Computed values

Sn₂ZrSc₃ (P4̄m2), Sn-119 Mossbauer data by r2SCAN -> isomer shift against CaSnO3 or SnO2 (Sn) 1.71 mm/s
In3PuS6 (P21/m) by r2SCAN -> electrons per atom (filled shells, S 3p) 4.6, band centre from the valence band top (filled shells, S 3p) -3.02 eV
MoV₄Ta (F4̄3m) by r2SCAN -> nearest neighbours (V–V) 2.49 Å, nearest neighbours (Ta–V) 2.92 Å, nearest neighbours (V–Mo) 2.92 Å
Bi₂Sc₂Ca₂As (I4/mmm) by r²SCAN+rVV10 -> electrons per atom (filled shells, As 4s) 1.6, band centre from the Fermi level (filled shells, As 4s) -12.03 eV, electrons per atom (filled shells, As 4p) 4.3, band centre from the Fermi level (filled shells, As 4p) -4.00 eV
β-Pt₃Nb by r2SCAN (remark: metallic, and in good metals electrons carry most of the heat) -> bulk over shear modulus 2.54, longitudinal sound speed 4.80 km/s, transverse sound speed 2.44 km/s, mean sound speed 2.73 km/s, Debye temperature 325 K, minimum lattice thermal conductivity 0.86 W/(m K)
KRbSe₅ (Cm) by r2SCAN -> r2SCAN gap without the coupling 1.02 eV
InNi₆Ti (P4/mmm) by r2SCAN -> width of hyperbolic range 0.00 eV, mean interband ε2 from 800 to 2500 nm 54
Cu₃Mg₉Y (C2/m) by r2SCAN -> permittivity at 633 nm (ε1) -14, permittivity at 633 nm (ε2) 19
GaRa₂GeN (P2₁/m) by r²SCAN+rVV10 -> volume 28.6 Å³/atom
RuZr₆Cl₁₅ (Im3̄m) by r²SCAN+rVV10 -> states at the Fermi level per eV per atom of its element (Zr 4d) 1.17, states at the Fermi level per eV per atom of its element (Ru 4d) 0.026, states at the Fermi level per eV per atom of its element (Cl 3p) 0.067
V₂KAsO₈ (C2/m) by HSE06 -> computed least direct gap 4.40 eV, computed band gap with spin-orbit coupling 4.06 eV
Sn₂Al₄Sr₃ (P6̄2m) by r2SCAN -> states at the Fermi level per eV per atom of its element (Sr 4d) 0.29, states at the Fermi level per eV per atom of its element (Al 3p) 0.30, states at the Fermi level per eV per atom of its element (Sn 5s) 0.041, states at the Fermi level per eV per atom of its element (Sn 5p) 0.33
CsAcGeS4 (P21/m) by r²SCAN+rVV10 -> band centre from the valence band top (filled shells, Ge 4s) -9.61 eV, electrons per atom (filled shells, Ge 4p) 2.2, electrons per atom (filled shells, S 3p) 4.7, band centre from the valence band top (filled shells, S 3p) -1.66 eV
CaPt4Au8 (I4/mmm) by r2SCAN -> states at Fermi level with spin-orbit coupling 0.49 per eV per atom
DyKFr₂Cl₆ (Fm3̄m) by r²SCAN+rVV10 shifted to the HSE06 gap (remark: 4f levels left out) -> refractive index at long wavelengths 1.66, electronic permittivity 2.77, refractive index at 589 nm 1.69, Abbe number 44, onset of direct absorption at 1 per μm 6.58 eV, computed onset above band gap 0.19 eV
Fe₂SrB₆ (Immm) by r²SCAN with spin–orbit coupling -> magnetic anisotropy constant 0.44 MJ/m³, magnetic anisotropy energy 0.12 meV per magnetic atom
SnRh₂As (Pmn2₁) by r2SCAN -> unscreened plasma energy of free electrons 3.36 eV, least unscreened plasma energy over polarisations 2.16 eV, lowest plasmon 18.44 eV, sunlight absorbed by an opaque piece 49 %, daylight through a 10 nm film 23 %, width of hyperbolic range 0.06 eV
KBiC₂O₆ (C2/c) by r2SCAN -> mean Bader basin volume (K) 19.5 Å³, mean Bader basin volume (Bi) 17.5 Å³, mean Bader basin volume (C) 3.2 Å³, mean Bader basin volume (O) 15.9 Å³
Sn₂GaV₂ (Cmce) by r2SCAN -> colour CIELAB (L*) 78, colour CIELAB (a*) 0.00, colour CIELAB (b*) 3, colour CIELAB (C*) 3
trithiazyl trifluoride (R3̄) by r²SCAN+rVV10 -> mean Bader basin volume (N) 15.9 Å³, mean Bader basin volume (S) 12.8 Å³, mean Bader basin volume (F) 15.3 Å³
Fe10OF19 (Amm2) by r²SCAN+U -> field gradient Vzz (O) -3.90 ×10²¹ V/m², field gradient's asymmetry (O) 0.49, quadrupole coupling size (O) 2.41 MHz, highest NQR line (O) 0.694 MHz
Ir₅Ni₂Co₂ (C2/m) by r2SCAN -> net magnetic moment 0.77 μB/atom
Pd₂PrSi (Pnma) by r2SCAN (remark: 4f levels left out) -> computed band gap 0.00 eV
Zn₂Ir₃Ti₂ (C2/m) by r2SCAN -> mean Bader charge (Ti) 1.58 e, mean Bader charge (Ir) -1.23 e, mean Bader charge (Zn) 0.26 e